First-principles data

[PET-OMat-S (machine-learned potential)] orthorhombic Cd2SSe (#25), neutral vacant Cd site (Va_Cd) (site 2 of 6), 32-atom cell, μ_i = μ_i(pure element): formation enthalpy = 3.8 eV
[r2SCAN] hexagonal CrIr2 (#189), neutral vacant Ir site (Va_Ir) (13-fold site), 27-atom host supercell, Cr-rich regime: formation enthalpy = 2.4 eV
[r2SCAN] tetragonal As2MgPd7Te2 (#139), neutral As-on-Pd antisite (As_Pd) (12-fold site), 24-atom cell, μ_i = μ_i(pure element): formation enthalpy = 0.4 eV
[LDA] orthorhombic HgSe2Zn (#31), neutral native Se interstitial (Se_i), 32-atom cell, μ_i = μ_i(pure element) (remark: doubtful: it includes the strain energy of another functional's geometry): formation enthalpy = 1.2 eV